Crystal  Space group  System  Method  Calculated band gap [eV]
ordered Ta0.1Nb0.9  P4/mmm  (101) surface, 6.4 Å thick film  HISS  0.0